Within HISS, an O vacancy with 2 N in place of 2 O beside it near the interface of amorphous Al2O3 on amorphous InGaZnO4 (0.2 Å into the amorphous InGaZnO4 from interface 1) (remark: one site in one model; a lower structure may be missing; involves a charge at which two N have bonded as N2 or its anion; includes a wider rearrangement of the stack; an unsure charge correction; not checked against measurements) is found to have a passivation reaction energy, atom exchange with N₂ and O₂ molecules, negative for an exothermic reaction, with the Fermi level at mid-gap of amorphous InGaZnO₄ of 4.68 eV.